DFT results

At the r2SCAN+rVV10 level, a neutral Sb atom on N's site in H-terminated GaN(0001) (H coverage of 3/4 monolayer, surface supercell of 1.05 nm²) (remark: this method missed its lab check; includes a rearrangement of the surface; other bonds change too) shows an energy change on moving the atom from the sixth layer to the second layer of -5.15 eV.